{"compound": "short-circuited Pt(001)/BaTiO3(001)/Pt(001) capacitor with a tetragonal P4mm film", "system": "17 cation planes thick, ending in TiO2, fcc Pt strained to fit the film, abrupt single-domain model, with Nb in place of all the outermost cations at its top interface, polarized toward the top interface, reached by spontaneous reversal from the opposite polarity, planes counted from the interface that the polarization points away from", "method": "r2SCAN+rVV10", "remark": "not checked against measurements", "out-of-plane polar cation-anion offset in cation plane 13 [Å]": 0.15, "out-of-plane polar cation-anion offset in cation plane 14 [Å]": 0.14, "out-of-plane polar cation-anion offset in cation plane 15 [Å]": 0.15, "out-of-plane polar cation-anion offset in cation plane 16 [Å]": 0.14, "out-of-plane polar cation-anion offset in cation plane 17 [Å]": 0.37}
{"compound": "short-circuited Au(001)/PbZr0.5Ti0.5O3(001)/Au(001) capacitor with a tetragonal P4mm film", "system": "17 cation planes thick, ending in PbO, ordered alloy, fcc Au strained to fit the film, abrupt single-domain model, planes counted from the interface that the polarization points away from", "method": "r2SCAN+rVV10", "remark": "not checked against measurements", "out-of-plane polar cation-anion offset in cation plane 13 [Å]": 0.41, "out-of-plane polar cation-anion offset in cation plane 14 [Å]": 0.31, "out-of-plane polar cation-anion offset in cation plane 15 [Å]": 0.40, "out-of-plane polar cation-anion offset in cation plane 16 [Å]": 0.32, "out-of-plane polar cation-anion offset in cation plane 17 [Å]": 0.36}
{"compound": "VN(001)/P4mm-KNbO3(001)/VN(001) capacitor under short-circuit boundary conditions", "system": "16 cation planes thick, ending in NbO2 below and KO above, rock-salt VN strained to fit the film, started as one domain, polarized toward the top interface, polarity named as it started, planes counted from the interface that the polarization points away from", "method": "r2SCAN+rVV10", "remark": "not checked against measurements; the film split into two opposed domains, so its polarization and field are only means", "out-of-plane polar cation-anion offset in cation plane 13 [Å]": -0.19, "out-of-plane polar cation-anion offset in cation plane 14 [Å]": -0.16, "out-of-plane polar cation-anion offset in cation plane 15 [Å]": -0.25, "out-of-plane polar cation-anion offset in cation plane 16 [Å]": -0.48}